DFT results

AlB2-type molybdenum diboride; PBEsol; θD from the mean sound velocity: 768.2 K; vs experimental value: MoB2 (phase not stated): Debye temperature = 534 K (calorimetric, low temperature, acoustic modes only convention, low-temperature heat capacity)
InAlSbAs [Pmm2]; PET-MAD-S 1.6 (machine-learned potential); θD from the mean sound velocity: 250.6 K
Mg2CdZnO4 [Pm]; r2SCAN; θD from the mean sound velocity: 405.9 K
PbCaO2 [Pmma]; revPBE; θD from the mean sound velocity: 272.3 K